First-principles data

At the r²SCAN ΔSCF level, an O atom (of a hydroxyl; neighbours Zn at 2.01 Å (which has 4 O), Zn at 2.08 Å (5 O), In at 2.25 Å (5 O); H at 0.991 Å; 0.99 Å from the defect) at interstitial H (charge +1; as a hydroxyl; nearest metals Zn at 2.4 Å, In at 2.8 Å, Zn at 2.8 Å, Zn at 2.8 Å and In at 2.9 Å) in indium zinc oxide (amorphous, 1 In per 5 Zn) (remark: a learned potential made the glass; includes a lasting rearrangement of the glass; without the cell's charged background, about 0.2 eV higher per unit of positive charge) shows an O 1s core-level binding energy shift relative to the O average in the defect-free film of 1.40 eV.
At the optB88-vdW//rev-vdW-DF2 level, SiHCl$_{2}$ on Co/Si-terminated CoSi(100) with 8.5 preadsorbed Cl atoms/nm² (1.17 nm² cell) (remark: the same calculation in rev-vdW-DF2 missed its lab check on clean surfaces; the surface itself rearranges; the layer rearranges into a higher form than its reference, and a lower one may exist) shows a ΔE$_{f}$ (vs. HCl(g), SiH$_{4}$(g), H$_{2}$(g)) of -0.77 eV and a weakening of adsorption relative to the clean surface (positive if weaker) of 2.22 eV.